Compound, Case, Theory, Remark, ²⁷Al isotropic hyperfine coupling constant [MHz], Axial part b of the aluminum-27 hyperfine interaction (A∥ = A_iso + 2b) [MHz]
wurtzite AlN, "boron-boron pair (B(Al)–B(Al)), charge -1, spin 1/2, about C1 symmetry, nucleus: Al with 4 N at 1.88 to 1.93 Å, 2.47 Å from the atom with the most spin", PBEsol on HSE06 geometries, this charge is never the stable one; the isotropic part lacks core polarization, -1.64, 5.66
theta-Al₂O₃, "gallium-hafnium pair (Ga(Al)–Hf(Al)), charge 0, spin 1/2, on the Al site with 4 O at a mean 1.77 Å and the Al site with 6 O at a mean 1.93 Å, about C1 symmetry, nucleus: Al with 6 O at 1.79 to 2.01 Å, 3.06 Å from the atom with the most spin", HSE06 hybrid DFT, this charge is never the stable one; the isotropic part lacks core polarization, 63.7, 2.32